DFT results

AlIn3As4 [P-43m, No. 215], Nb_{Al}, ordered phase of the alloy / r²SCAN+rVV10 / net atomic charge of Nb from Bader analysis, defect charge state +2 1.48 e / net atomic charge of Nb from Bader analysis, defect charge state +1 1.39 e / net atomic charge of Nb from Bader analysis, defect charge state 0 1.25 e